{"formula": "gas-phase dissociative electron attachment e⁻ + ZnCl(OtBu) → Zn(OtBu) + Cl⁻", "xc": "PBE0-D3(BJ)//ωB97X-D3(BJ)", "remark": "not checked against measurements", "minimum energy thermochemically required for the reaction at 0 K [eV]": 0.92}
{"formula": "the gas-phase dissociative ionization e⁻ + GaMe(OSiH3) → GaMe + SiH3O⁺ (rearranged) + 2 e⁻", "xc": "B2GP-PLYP-D3(BJ)//ωB97X-D3(BJ)", "remark": "not checked against measurements", "minimum energy thermochemically required for the reaction at 0 K [eV]": 9.38}
{"formula": "reaction SiHFBr(g) + e⁻ → SiFBr⁺(g) + H⁻(g) + e⁻", "xc": "ωB97M-V//ωB97X-D3(BJ)", "remark": "not checked against measurements", "minimum energy thermochemically required for the reaction at 0 K [eV]": 10.85}
{"formula": "electron-induced loss of a singly charged oxygen cation from gas-phase CrO₂ leaving neutral CrO and 2 free electrons", "xc": "CCSD(T)//ωB97X-D3(BJ)", "remark": "not checked against measurements; some of this molecule's thresholds have a large triples correction", "minimum energy thermochemically required for the reaction at 0 K [eV]": 19.08}
{"formula": "gas-phase ion-pair dissociation e⁻ + N₂H → NH⁻ + N⁺ + e⁻", "case": "parent molecule: diazenyl radical", "xc": "PBE0-D3(BJ)//ωB97X-D3(BJ)", "remark": "not checked against measurements; the neutral has a lower form", "minimum energy thermochemically required for the reaction at 0 K [eV]": 20.50}
{"formula": "F atom elimination from SF₅Br upon gas-phase electron capture to leave the SF₄Br⁻ anion", "xc": "B2GP-PLYP-D3(BJ)//ωB97X-D3(BJ)", "remark": "not checked against measurements", "minimum energy thermochemically required for the reaction at 0 K [eV]": -0.69}
{"formula": "reaction BFCl₂(g) + e⁻ → BFCl⁺(g) + Cl⁻(g) + e⁻", "xc": "B2GP-PLYP-D3(BJ)//ωB97X-D3(BJ)", "remark": "not checked against measurements", "minimum energy thermochemically required for the reaction at 0 K [eV]": 9.42}
{"formula": "the gas-phase dissociative electron attachment e⁻ + RuO(OH)2 → Ru(OH)2⁻ + O", "xc": "CCSD(T)//ωB97X-D3(BJ)", "remark": "not checked against measurements; some of this molecule's thresholds have a large triples correction; a ground state's spin is unsure", "minimum energy thermochemically required for the reaction at 0 K [eV]": 3.07}
{"formula": "Cl atom elimination from HfF₂Cl upon gas-phase electron capture to leave the HfF₂⁻ anion", "xc": "r²SCAN-D4//ωB97X-D3(BJ)", "remark": "not checked against measurements", "minimum energy thermochemically required for the reaction at 0 K [eV]": 4.52}
{"formula": "electron-induced loss of a singly charged chlorine cation from gas-phase SnOCl₂ leaving neutral SnOCl and 2 free electrons", "xc": "PBE0-D3(BJ)//ωB97X-D3(BJ)", "remark": "not checked against measurements", "minimum energy thermochemically required for the reaction at 0 K [eV]": 15.72}
{"formula": "Cl atom elimination from SnCl₃(NiPr₂) upon gas-phase electron capture to leave the SnCl₂(NiPr₂)⁻ anion", "xc": "B2GP-PLYP-D3(BJ)//ωB97X-D3(BJ)", "remark": "not checked against measurements", "minimum energy thermochemically required for the reaction at 0 K [eV]": 0.17}
{"formula": "reaction SiFBr₂(g) + e⁻ → SiBr₂⁺(g) + F⁻(g) + e⁻", "xc": "ωB97M-V//ωB97X-D3(BJ)", "remark": "not checked against measurements", "minimum energy thermochemically required for the reaction at 0 K [eV]": 10.44}
{"formula": "the gas-phase ion-pair formation e⁻ + SiF2(SH) → SiF2⁺ + SH⁻ + e⁻", "xc": "r²SCAN-D4//ωB97X-D3(BJ)", "remark": "not checked against measurements", "minimum energy thermochemically required for the reaction at 0 K [eV]": 10.31}
{"formula": "gas-phase dissociative ionization e⁻ + GeMeCl3 → GeMeCl2 + Cl⁺ + 2 e⁻", "xc": "PBE0-D3(BJ)//ωB97X-D3(BJ)", "remark": "not checked against measurements", "minimum energy thermochemically required for the reaction at 0 K [eV]": 16.94}
{"formula": "gas-phase dissociative ionization e⁻ + GaMe2(SMe) → GaMe(SMe)⁺ + CH3 + 2 e⁻", "xc": "B2GP-PLYP-D3(BJ)//ωB97X-D3(BJ)", "remark": "not checked against measurements", "minimum energy thermochemically required for the reaction at 0 K [eV]": 9.47}
{"formula": "electron-induced dipolar dissociation (DD) of an isolated LuF molecule into Lu⁺ and F⁻", "xc": "B2GP-PLYP-D3(BJ)//ωB97X-D3(BJ)", "remark": "not checked against measurements", "minimum energy thermochemically required for the reaction at 0 K [eV]": 9.22}
{"formula": "electron-induced loss of a singly charged fluorine cation from gas-phase RuHF₃ leaving neutral RuHF₂ and 2 free electrons", "xc": "PBE0-D3(BJ)//ωB97X-D3(BJ)", "remark": "not checked against measurements; a ground state's spin is unsure", "minimum energy thermochemically required for the reaction at 0 K [eV]": 20.46}
{"formula": "O atom elimination from MoO₂H₂ upon gas-phase electron capture to leave the Mo(O)H₂⁻ anion", "xc": "r²SCAN-D4//ωB97X-D3(BJ)", "remark": "not checked against measurements; a ground state's spin is unsure", "minimum energy thermochemically required for the reaction at 0 K [eV]": 5.45}
{"formula": "electron-induced loss of a singly charged chlorine cation from gas-phase TiCl₃ leaving neutral TiCl₂ and 2 free electrons", "xc": "PBE0-D3(BJ)//ωB97X-D3(BJ)", "remark": "not checked against measurements", "minimum energy thermochemically required for the reaction at 0 K [eV]": 17.44}
{"formula": "gas-phase ion-pair formation e⁻ + Fe(CO)4(OH2) → Fe(CO)3(OH2)⁻ (as loosely held pieces) + CO⁺ + e⁻", "xc": "r²SCAN-D4//ωB97X-D3(BJ)", "remark": "not checked against measurements; the double hybrid and the other functionals disagree; a ground state's spin is unsure", "minimum energy thermochemically required for the reaction at 0 K [eV]": 13.75}
{"formula": "gas-phase dissociative electron attachment e⁻ + Mo(NtBu)2H → Mo(NtBu)2⁻ + H", "xc": "PBE0-D3(BJ)//ωB97X-D3(BJ)", "remark": "not checked against measurements", "minimum energy thermochemically required for the reaction at 0 K [eV]": 1.71}
{"formula": "the gas-phase dissociative electron attachment e⁻ + CH3CCl3 → CCl3CH2⁻ (as loosely held pieces) + H", "case": "parent molecule: 1,1,1-trichloroethane", "xc": "r²SCAN-D4//ωB97X-D3(BJ)", "remark": "not checked against measurements", "minimum energy thermochemically required for the reaction at 0 K [eV]": 0.86}
{"formula": "gas-phase dissociative ionization e⁻ + SnMe2(OMe)2 → SnMe2(OMe)⁺ + OCH3 + 2 e⁻", "xc": "PBE0-D3(BJ)//ωB97X-D3(BJ)", "remark": "not checked against measurements", "minimum energy thermochemically required for the reaction at 0 K [eV]": 9.75}
{"formula": "gas-phase dissociative ionization e⁻ + CoCp(CO)(NH3) → CoCp(NH3) + CO⁺ + 2 e⁻", "xc": "ωB97M-V//ωB97X-D3(BJ)", "remark": "not checked against measurements; the double hybrid and the other functionals disagree; a ground state's spin is unsure", "minimum energy thermochemically required for the reaction at 0 K [eV]": 15.20}
{"formula": "electron-induced loss of a singly charged fluorine cation from gas-phase AsF₄ leaving neutral AsF₃ and 2 free electrons", "xc": "PBE0-D3(BJ)//ωB97X-D3(BJ)", "remark": "not checked against measurements", "minimum energy thermochemically required for the reaction at 0 K [eV]": 18.93}
{"formula": "the gas-phase dissociative ionization e⁻ + LaHEt2 → LaEt2⁺ + H + 2 e⁻", "xc": "PBE0-D3(BJ)//ωB97X-D3(BJ)", "remark": "not checked against measurements", "minimum energy thermochemically required for the reaction at 0 K [eV]": 7.50}
{"formula": "gas-phase ion-pair formation e⁻ + FeCp(SiH3)(CO)2 → FeCp(CO)2⁺ + SiH3⁻ + e⁻", "xc": "r²SCAN-D4//ωB97X-D3(BJ)", "remark": "not checked against measurements; the double hybrid and the other functionals disagree", "minimum energy thermochemically required for the reaction at 0 K [eV]": 8.65}
{"formula": "gas-phase electron-impact dissociative ionization Y(NH₂) + e⁻ → NH₂⁺ + Y + 2e⁻", "xc": "CCSD(T)//ωB97X-D3(BJ)", "remark": "not checked against measurements; an atom's spin-orbit lowering may be too small", "minimum energy thermochemically required for the reaction at 0 K [eV]": 15.48}
{"formula": "ionizing electron–WCl₅(C₂H₄) collision producing WCl₅ + C₂H₄⁺ + 2e in the gas phase", "xc": "r²SCAN-D4//ωB97X-D3(BJ)", "remark": "not checked against measurements", "minimum energy thermochemically required for the reaction at 0 K [eV]": 10.51}
{"formula": "Si⁺ + Cl + 2e⁻ channel of gas-phase SiCl electron ionization", "xc": "B2GP-PLYP-D3(BJ)//ωB97X-D3(BJ)", "remark": "not checked against measurements", "minimum energy thermochemically required for the reaction at 0 K [eV]": 12.33}
{"formula": "the gas-phase dissociative electron attachment e⁻ + Ni(CO) → Ni⁻ + CO", "xc": "ωB97M-V//ωB97X-D3(BJ)", "remark": "not checked against measurements; unsure, as CCSD(T) disagrees; the double hybrid and the other functionals disagree", "minimum energy thermochemically required for the reaction at 0 K [eV]": 0.23}
{"formula": "reaction SbCl₂Br(g) + e⁻ → SbCl₂⁺(g) + Br⁻(g) + e⁻", "xc": "CCSD(T)//ωB97X-D3(BJ)", "remark": "not checked against measurements", "minimum energy thermochemically required for the reaction at 0 K [eV]": 7.79}